Computed values

crystal & system & method & remark & result \\
\hline
α-quartz SiO2(10-10) with 7.6 vicinal silanols per nm² & etch step (*O)SiF3 + HF(g) → *OH + SiF4(g) (HF breaking the last Si-O back bond, with a neighbouring group of the surface as the proton's relay; once the site has reacted with 2 HF), 1.31 nm² cell & HSE06-D3(BJ)//r2SCAN+rVV10 & not checked against measurements; other bonds change too & ΔE$_{rxn}$ with reactants and products at infinite separation 0.05 eV; energy of the adsorbed products relative to the separated reactants -0.28 eV \\
elementary step SiH$_{2}$I$_{2}$* → SiHI$_{2}$* + H* on CoSi(100) (Co/Si termination) precovered with 1.9 ethylcyclopentadienyl (EtCp) per nm² & supercell area of 1.56 nm² & RPBE//rev-vdW-DF2 & not checked against measurements; it may split as it lands & reaction energy at infinite separation of the adsorbed species 0.05 eV \\
the reaction SiH2Br* → SiHBr* + H* on Sc/Si-terminated ScSi(010) (axes c < a < b) & - & r2SCAN+rVV10//rev-vdW-DF2 & not checked against measurements; a bond is so stretched that an adsorbate may be little more than its pieces & reaction energy at infinite separation of the adsorbed species 0.67 eV \\
elementary step CH$_{3}$Br* → CH$_{3}$* + Br* on β-Mo$_{2}$N(001) (Mo/N termination) & - & RPBE//rev-vdW-DF2 & not checked against measurements & reaction energy at infinite separation of the adsorbed species -1.60 eV \\
the reaction Al(N(CH3)2)(dmap)* → Al(N(CH3)2)* + dmap* on Al/Cu-terminated θ-CuAl2(101) & dmap: 1-dimethylamino-2-propoxide & rev-vdW-DF2 & this method puts whole depositions too far uphill & reaction energy at infinite separation of the adsorbed species 0.41 eV \\
H transfer to the surface (SiH$_{3}$CH$_{3}$* → SiH$_{2}$CH$_{3}$* + H*) on the Si-terminated (112) slab of tetragonal WSi$_{2}$ with a preadsorbed W layer of 18.5 atoms nm⁻² & supercell area of 1.24 nm² & optB88-vdW//rev-vdW-DF2 & not checked against measurements; an adsorbed state may be short-lived; it may split as it lands; the layer is metastable & reaction energy at infinite separation of the adsorbed species -1.08 eV \\
reaction AlH(Me-amd)* → Al(Me-amd)* + H* on Al-terminated NiAl(100) & Me-amd: N,N'-dimethylacetamidinate & optB88-vdW//rev-vdW-DF2 & this method puts whole depositions too far uphill & reaction energy at infinite separation of the adsorbed species -0.05 eV \\
the reaction Al(Cp)* → Al* + (Cp)* on Al/Ru-terminated RuAl(110) & - & optB88-vdW//rev-vdW-DF2 & this method puts whole depositions too far uphill; an adsorbate's ring lies on the surface, and has nearly left its metal & reaction energy at infinite separation of the adsorbed species -0.33 eV \\
reaction TaH3(cyclo[CCHCHCHCH])(Cp)* → TaH3(Cp)* + cyclo[CCHCHCHCH]* on N-terminated ε-TaN(10-11) & - & RPBE//rev-vdW-DF2 & this method puts whole depositions too far uphill; an adsorbate's ring lies on the surface, and has nearly left its metal & reaction energy at infinite separation of the adsorbed species -0.74 eV \\
non-crystalline InGaZnO$_{4}$ & reaction Ga-O + CH3OH → Ga-OCH3 + H-O of one molecule with one Ga-O bond, for cleavage of an individual 1.91 Å Ga–O bond chosen for a low-lying transition state, target Ga bearing 5 O, departing O shared by 2 Ga and 1 In at 104° and 105° to that bond & r2SCAN on r2SCAN+rVV10 geometries & the same calculation in r2SCAN+rVV10 missed its lab check on reaction energies; a learned potential made the glass; other bonds change too; the search is unsure in glasses with a metal & E(product) − E(empty glass) − E(free molecule) 1.02 eV \\
reaction MoOCl$_{4}$* + SiCl$_{3}$* → MoOCl$_{3}$* + SiCl$_{4}$* on tetragonal MoSi$_{2}$(110) with a mixed Mo/Si termination & - & r2SCAN+rVV10//rev-vdW-DF2 & this method puts whole depositions too far uphill & reaction energy at infinite separation of the adsorbed species -0.31 eV \\
hydroxylated wurtzite ZnO(0001) (5.6 bridging OH nm⁻²) & reaction OH* + NH3 → NH2* + H2O (surface group's replacement), 1.08 nm² supercell & HSE06-D3(BJ)//r2SCAN+rVV10 & not checked against measurements; the polar slab has an unscreened field; the product isn't quite the equation's & energy of the separated products relative to the separated reactants 0.34 eV; reaction energy ΔE, separated reactants → adsorbed products (before desorption) -0.78 eV; desorption energy of the gaseous product 1.12 eV \\